| Formula | Symmetry | System | Functional | Remark | Result |
|---|---|---|---|---|---|
| breakdown of Mo(CH2CHCHCH2)2 already adsorbed on molybdenum (110) into Mo(CH2CHCHCH2)* and CH2CHCHCH2* | - | - | optB88-vdW//rev-vdW-DF2 | the same calculation in rev-vdW-DF2 missed its lab check; the barrier may be too low, as DFT didn't follow the whole path; the barrier may be far too high, as the path may not begin at the reactant's lowest pose | reaction barrier measured from the adsorbed reactant 0.75 eV |
| a free-standing (0001) film of 7 cation layers cut from wurtzite (P63mc) ZnO | - | 2×2 cell, with 2 × (OH⁻ added on the positive face and H⁺ added on the negative face), doped with 1 Ca for Zn per 36 Å² cell, dopants in the middle layers | r2SCAN on r2SCAN+rVV10 geometries | not checked against measurements; sensitive to the arrangement of H; its sign can depend on which middle layer the dopants took | E_vac offset change vs. undoped film (P+ face minus P− face) -0.19 eV |
| C2H4* → CH2CH* + H* step on Al-terminated D0₂₃-ZrAl3(110) | - | - | RPBE//rev-vdW-DF2 | - | reaction barrier measured from the adsorbed reactant 1.33 eV; E_a,app (from the gas-phase reactant) 0.78 eV |
| monoclinic HfO2 | P21/c | Os on Hf's site, charge -3, spin 1/2, about C1 symmetry, nucleus: Hf with 7 O at 2.06 to 2.32 Å and 1 Os at 2.62 Å, 2.62 Å from the atom with the most spin | PBEsol on HSE06 geometries | this charge is never the stable one | ∫(ρ↑ − ρ↓) dV over the atom's Voronoi cell -0.021 electrons |
| gas-phase ion-pair formation e⁻ + CoCp(chd) → Co(chd)⁺ + Cp⁻ + e⁻ | - | chd: 1,3-cyclohexadiene | r2SCAN-D4//ωB97X-D3(BJ) | not checked against measurements | thermochemical threshold E_th(0 K) 8.85 eV |
| solid Ti(C15H39N4Si3)(Me) (C15H39N4Si3 has SMILES C[Si](C)(C)[N-]CCN(CC[N-][Si](C)(C)C)CC[N-][Si](C)(C)C) | - | molecular crystal, space group Pbca, 8 formula units per primitive cell, hypothetical packing copied from the Zr analogue | rev-vdW-DF2 | - | ρ 1.137 g cm⁻³; length of the shortest crystallographic axis 15.517 Å; second-largest lattice constant 17.506 Å; longest cell axis length 18.180 Å |
| ZnInGaO4 | R3m, rhombohedral | lithium substitutional on indium (Li_In), ordered host, 1×10²⁰ defects per cm³ in charge state -2, excluding free-carrier scattering | PBEsol (partly with r2SCAN force constants) + T-matrix and Boltzmann transport | the same calculation in r2SCAN missed its lab check on dopants that give free carriers; the defect's scattering is probably a little low; the real, disordered material conducts heat much less well; rough, as an atom is too loosely held to be harmonic | average inverse relaxation time for phonon-defect scattering at 0.5 THz (force-constant change ΔK only) 0.075 ns⁻¹; average inverse relaxation time for phonon-defect scattering at 1.5 THz (force-constant change ΔK only) 39 ns⁻¹ |
| Rh(111) (clean) | - | band of the in-plane vibration of H bonded to three Rh (the lower in wavenumber of 2 such; one mode per cell) at the reacting site before the step Br* + H* → HBr (earlier: HBr dissociates at a bond to H), 1.0 nm² supercell | DFT (PBEsol) | such values missed their lab check in r2SCAN+rVV10 | harmonic wavenumber 779 1/cm |
| antipolar orthorhombic (Pbca) Hf0.5Zr0.5O2 with Sr on 3.12% of the cation sites and compensating vacancies on 1.56% of the O sites | - | clamped to the polar phase's (001) plane at 0% biaxial strain, in its own lowest orientation, one quasi-random Zr16Hf15SrO63 cell | r2SCAN+rVV10 | - | V per cation 33.74 Å3; mean of the two in-plane normal stresses (positive in tension) 1.4 GPa |
| amorphous In-Ga-Zn-O (In:Ga:Zn = 1:3:6) | - | O atom (of a hydroxyl; neighbours Zn at 1.98 Å (which has 4 O), Zn at 2.15 Å (5 O), In at 2.33 Å (6 O); H at 0.983 Å; 0.98 Å from the defect) at interstitial H (charge +1; as a hydroxyl; nearest metals Zn at 2.4 Å, Zn at 2.4 Å, Zn at 2.5 Å, In at 2.8 Å and Ga at 2.8 Å), 1 eV broadening, energies calibrated against the measured ZnO peak | LAK with a full core hole on r2SCAN geometries | such values missed their lab check; a learned potential made the glass; includes a lasting rearrangement of the glass | O K-edge absorption onset at a cross section of 0.25 Mb 533.72 eV; O K-edge absorption centroid position in the 528–548 eV window 539.23 eV; energy position of peak 1 of 2 in the O K-edge X-ray absorption near-edge structure 536.4 eV; O K-edge photoabsorption peak location (no. 2 of 2) 539.2 eV |
| zinc-blende GaAs | - | beryllium–nitrogen defect pair (Be_Ga–N_As), charge -1, atom: N with 1 Be at 1.77 Å and 3 Ga at 2.06 to 2.07 Å, part of the defect | DFT (r2SCAN) | - | N Bader charge q (ground state) -1.60 e |
| beta-Si3N4 | - | platinum interstitial (Pt_i), neutral charge state | DFT (PBEsol) | - | on-site IFC of Pt (softest axis) 4.9 eV/Å²; Pt self-force constant in the principal direction of intermediate stiffness 5.8 eV/Å²; on-site spring constant k_max of platinum in the direction of greatest stiffness 5.8 eV/Å² |